Calculated properties

## Ti₃Pt₂Si [No. 123]
HSEsol results
bulk modulus B_0: 206 GPa

## Pb₄CdSe₂Te₃ [No. 160]
DFT-PBEsol results
bulk modulus B_0: 51 GPa

## MgPtIn [No. 107]
SevenNet-l3i5 (machine-learned potential) results
bulk modulus B_0: 97 GPa

## NaCuHgSiS₄ [No. 82]
PET-MAD-S 1.6 (machine-learned potential) results
bulk modulus B_0: 57 GPa

## La₂InSn [No. 123]
DFT-PBEsol results
bulk modulus B_0: 55 GPa

## ordered ZrS₀.₅SeTe₀.₅ [No. 8]
HSE06+D3(BJ) results
bulk modulus B_0: 39 GPa

## Cs₂KOBr [No. 123]
SevenNet-l3i5 (machine-learned potential) results
bulk modulus B_0: 16 GPa

## NiAu₂In₄ [No. 166]
DFT-PBEsol results
bulk modulus B_0: 86 GPa

## Ti₂VPt [No. 123]
DFT-PBEsol results
bulk modulus B_0: 182 GPa

## BaIrRhO₆ [No. 149]
DFT-PBEsol results
bulk modulus B_0: 94 GPa

## Zr₂NiSi₂ [No. 127]
PET-OMat-S (machine-learned potential) results
bulk modulus B_0: 143 GPa

## BaCa₂C₃N₆ [No. 12]
PET-OMAD-S (machine-learned potential) results
bulk modulus B_0: 62 GPa

## LiIrTe₂ [No. 164]
DFT-PBEsol results
bulk modulus B_0: 55 GPa

## ordered In₀.₄Ga₀.₂Al₀.₄Sb [No. 160]
PET-MAD-S 1.6 (machine-learned potential) results
bulk modulus B_0: 46 GPa

## B2 RuAl [Pm-3m]
DFT-PBEsol results
bulk modulus B_0: 221 GPa
experiment: bulk modulus = 208 GPa

## ordered Sn₂Se₁.₅S₁.₅ [No. 10]
BEEF-vdW results
bulk modulus B_0: 18 GPa

## MgLaGe₂ [No. 123]
DFT-PBEsol results
bulk modulus B_0: 65 GPa

## V₆NiPt [No. 200]
PET-OMat-S (machine-learned potential) results
bulk modulus B_0: 199 GPa

## TiRh5 [Cmmm]
hybrid DFT (HSE06) results
bulk modulus B_0: 268 GPa

## SnPtS2Se2 [C2/m]
HSE06+D3(BJ) results
bulk modulus B_0: 47 GPa

## YAu₅ [No. 216]
MACE-MPA-0 (machine-learned potential) results
bulk modulus B_0: 110 GPa

## ordered Mg₀.₅Zn₁.₅Pt [No. 191]
PET-OMat-S (machine-learned potential) results
bulk modulus B_0: 110 GPa

## VMoSi [Ima2]
PET-MAD-S 1.6 (machine-learned potential) results
bulk modulus B_0: 198 GPa

## CaB2S4 [Cccm]
PET-OMat-S (machine-learned potential) results
bulk modulus B_0: 46 GPa